We ran PBE on Al3InO6 (Cm, monoclinic) and found that its density is 4.450 g/cm³, its mean distance to the nearest neighbour is 1.834 Å, its lattice constant a is 12.40 Å, its lattice constant b is 3.070 Å, its lattice constant c is 5.865 Å and its β of the conventional cell is 102.8 °.
When Ga2SbAs (P3m1, trigonal) (P3m1 order with 12% unlike pairs) is calculated with PBEsol, the density is 5.455 g/cm³, the mean distance to the nearest neighbour is 2.524 Å, the lattice constant a is 4.154 Å and the lattice constant c is 27.39 Å.
We ran PBEsol on TiNiTl (P-62m) and found that its density is 10.82 g/cm³, its mean distance to the nearest neighbour is 2.644 Å, its lattice constant a is 7.238 Å, its lattice constant c is 3.156 Å and its mean distance from the Tl site to its 4 nearest neighbours is 2.600 Å.
We ran PBEsol on LuScO3 (P2_1/m, monoclinic) and found that its density is 7.545 g/cm³, its mean distance to the nearest neighbour is 2.085 Å, its lattice constant a is 5.671 Å, its lattice constant b is 3.295 Å, its lattice constant c is 6.335 Å and its β of the conventional cell is 94.97 °.
We ran r²SCAN+rVV10 on CdPbSe2 (Cm, monoclinic) and found that its density is 7.271 g/cm³, its mean distance to the nearest neighbour is 2.723 Å, its lattice constant a is 12.11 Å, its lattice constant b is 4.145 Å, its lattice constant c is 4.345 Å and its β of the conventional cell is 90.56 °.
We ran PBEsol on calcium titanium oxide (P4mm, tetragonal) and found that its density is 3.881 g/cm³, its mean distance to the nearest neighbour is 1.975 Å, its lattice constant a is 3.812 Å, its lattice constant c is 4.002 Å and its mean distance from the Ca site to its 12 nearest neighbours is 2.767 Å. As measured, CaTiO3 (orthorhombic phase II, Pnma) has a density of 4.1 g/cm³ (298 K).
When K4ClBr3 (Cmmm, orthorhombic) is calculated with PBE, the density is 2.829 g/cm³, the mean distance to the nearest neighbour is 3.421 Å, the lattice constant a is 7.974 Å, the lattice constant b is 15.94 Å, the lattice constant c is 3.986 Å and the mean distance from the K site to its 14 nearest neighbours is 3.681 Å.
We ran PBE on MoMnN2 (P-6m2, hexagonal) (remark: not the ground state) and found that its density is 7.760 g/cm³, its mean distance to the nearest neighbour is 2.124 Å, its lattice constant a is 2.847 Å, its lattice constant c is 5.452 Å and its mean distance from the Mn site to its 6 nearest neighbours is 2.159 Å.
We ran PBE on SnCu4As10 (R3m, rhombohedral) and found that its density is 5.376 g/cm³, its mean distance to the nearest neighbour is 2.413 Å, its lattice constant a is 7.897 Å, its lattice constant c is 19.25 Å and its mean distance from the As site to its first shell of neighbours is 2.418 Å.
We ran PBEsol on Ni5Gd (P6/mmm, hexagonal) and found that its density is 9.514 g/cm³, its mean distance to the nearest neighbour is 2.462 Å, its lattice constant a is 4.824 Å, its lattice constant c is 3.903 Å and its mean distance from the Ni site to its first shell of neighbours is 2.402 Å. In experiments on it, the density is 9.07 g/cm³ (CaCu5 type, X-ray density from lattice constants) and a = 4.91, c = 3.98 Å (Zn5Ca type).
We ran PBEsol on ScYAl2O6 (R3) and found that its density is 4.734 g/cm³, its mean distance to the nearest neighbour is 1.931 Å, its lattice constant a is 5.169 Å, its lattice constant c is 12.91 Å and its mean distance from the Y site to its 6 nearest neighbours is 2.326 Å.
We ran PBEsol on LiGa (Fd-3m) and found that its density is 4.258 g/cm³.
When NbTiSr2O6 (P4/mmm, tetragonal) is calculated with PBEsol, the density is 5.509 g/cm³, the mean distance to the nearest neighbour is 2.139 Å, the lattice constant a is 5.592 Å, the lattice constant c is 3.971 Å and the mean distance from the Nb site to its 6 nearest neighbours is 1.986 Å.
We ran r²SCAN+D3(BJ) on H12CuSiN2O6 (P-1, triclinic) and found that its density is 2.595 g/cm³, its mean distance to the nearest neighbour is 1.076 Å, its lattice constant a is 4.584 Å, its lattice constant b is 5.243 Å, its lattice constant c is 6.367 Å and its mean distance from the Si site to its 6 nearest neighbours is 1.796 Å.
We ran PBE on InCuCs2Cl6 (Fm-3m, cubic) and found that its density is 3.930 g/cm³, its mean distance to the nearest neighbour is 2.795 Å, its lattice constant a is 10.35 Å and its mean distance from the Cu site to its 6 nearest neighbours is 2.576 Å.
When AlInO3 (R32, rhombohedral) is calculated with PBE, the density is 5.778 g/cm³, the mean distance to the nearest neighbour is 1.991 Å, the lattice constant a is 5.240 Å, the lattice constant c is 13.76 Å and the mean distance from the Al site to its 6 nearest neighbours is 1.972 Å.